Simulation summary

Within HSE06+rVV10 on r²SCAN+rVV10 geometries, one In atom on free-standing monolayer 1T-HfS2 with two S vacancies, one in each face and as close as they can be (remark: not checked against measurements; assumes that the spin changes freely) is found to have a permeation barrier across the sheet, referenced to the landing site of 1.43 eV. Within HSE06+rVV10 on r²SCAN+rVV10 geometries, an Sr atom adsorbed on free-standing graphene containing a divacancy with 4 N-for-C substitutions around its edge (remark: not checked against measurements; leaving the opening costs more) is found to have a permeation barrier across the sheet, referenced to the landing site of 3.81 eV. Within HSE06+rVV10 on r²SCAN+rVV10 geometries, an isolated Ni adatom on free-standing graphene containing a Stone-Wales defect (remark: not checked against measurements) is found to have a permeation barrier across the sheet, referenced to the landing site of 3.54 eV. one Ga atom on free-standing monolayer 1H-NbS2 with one S vacancy in the upper face was studied in RPBE on rev-vdW-DF2 geometries (remark: not checked against measurements), where its penetration barrier from above, relative to the landing site equals 3.11 eV and its bottom-to-top penetration barrier (E_b) from the as-landed adsorbed state equals 3.40 eV.